TiNb2Fe2Pd (No. 107); DFT-r2SCAN (remark: doubtful: the cells may be in different spin or electronic states, so their differences needn't come from the stated change); excess enthalpy over a mechanical mixture of P4/mmm Ti3Fe2Pd and P4/mmm Nb3Fe2Pd: 36.19 meV/atom